DFT results

When one extra Pt atom in hafnium diboride [#191] (on a B site, having kicked out the B atom) is calculated with r2SCAN, the Pt site moment, m(Pt) is 0 μ_B, the Ω_rel is 30.5 Å3, the nearest Pt–B separation is 2.05 Å and the nearest Pt–Hf separation is 2.64 Å.